Simulation summary

compound & functional & remark & Φ$_{Bn}$ [eV] & Φ$_{Bp}$ [eV] \\
\hline
GaN(000$\bar{1}$)–CoAl interface & r²SCAN with HSE06 band edges & this method failed its lab check & 0.23 & 2.92 \\